Computed values

At the r2SCAN meta-GGA level, Ti2NbAlB8 in P6/mmm shows a reflectance (450 nm) of 57 %, a reflectance (550 nm) of 57 %, a reflectance (633 nm) of 58 % and a reflectance (650 nm) of 58 %.
At the r2SCAN meta-GGA level, ScHfZr$_2$N in P4/mmm shows a reflectance (450 nm) of 49 %, a reflectance (550 nm) of 43 %, a reflectance (633 nm) of 47 % and a reflectance (650 nm) of 48 %.
At the r2SCAN meta-GGA level, Y4PtPSe2 in P2/m shows a reflectance (450 nm) of 32 %, a reflectance (550 nm) of 23 %, a reflectance (633 nm) of 18 % and a reflectance (650 nm) of 18 %.
At the r2SCAN meta-GGA level, FeCo$_2$Zn in P4/mmm shows a reflectance (450 nm) of 67 %, a reflectance (550 nm) of 60 %, a reflectance (633 nm) of 57 % and a reflectance (650 nm) of 56 %.
At the r2SCAN meta-GGA level, Ca$_3$Ni$_2$Ge$_7$ in Cmmm shows a reflectance (450 nm) of 48 %, a reflectance (550 nm) of 52 %, a reflectance (633 nm) of 60 % and a reflectance (650 nm) of 61 %.
At the r2SCAN meta-GGA level, BaAg4Ge in Cmcm shows a reflectance (450 nm) of 53 %, a reflectance (550 nm) of 57 %, a reflectance (633 nm) of 60 % and a reflectance (650 nm) of 60 %.
According to r2SCAN meta-GGA, Ir4Zn2SnGe in P4/mmm has a reflectance (450 nm) of 43 %, a reflectance (550 nm) of 46 %, a reflectance (633 nm) of 51 % and a reflectance (650 nm) of 52 %.
At the r2SCAN meta-GGA level, Ta$_2$Fe$_3$Ir in P6$_3$/mmc shows a reflectance (450 nm) of 53 %, a reflectance (550 nm) of 60 %, a reflectance (633 nm) of 60 % and a reflectance (650 nm) of 60 %.
At the r2SCAN meta-GGA level, LaNiRuAs$_2$ in P4/nmm shows a reflectance (450 nm) of 51 %, a reflectance (550 nm) of 45 %, a reflectance (633 nm) of 46 % and a reflectance (650 nm) of 46 %.
At the r2SCAN meta-GGA level, Cu2SnS3 in Imm2 shows a reflectance (450 nm) of 26 %, a reflectance (550 nm) of 26 %, a reflectance (633 nm) of 25 % and a reflectance (650 nm) of 27 %.
At the r2SCAN meta-GGA level, Mg7InGa5 in Imm2 shows a reflectance (450 nm) of 83 %, a reflectance (550 nm) of 83 %, a reflectance (633 nm) of 84 % and a reflectance (650 nm) of 85 %.
At the r2SCAN meta-GGA level, CaLa$_2$Ir$_9$ in R$\bar{3}$m shows a reflectance (450 nm) of 59 %, a reflectance (550 nm) of 60 %, a reflectance (633 nm) of 64 % and a reflectance (650 nm) of 64 %.